Calculated properties

With PBE0-D3(BJ)//ωB97X-D3(BJ), we obtain for the prereaction complex for the ligand exchange WF6(g) + Al(C2H5)3(g) → W(C2H5)F5(g) + Al(C2H5)2F(g) (singlet) (remark: not checked against measurements) a ΔH(298 K) relative to separated reactants of -19.2 kJ/mol.
With r2SCAN-D4//ωB97X-D3(BJ), we obtain for the prereaction complex for the ligand exchange SiBr4(g) + AlCl3(g) → SiBr3Cl(g) + AlBrCl2(g) (singlet) (remark: not checked against measurements) a ΔH(298 K) relative to separated reactants of -31.4 kJ/mol.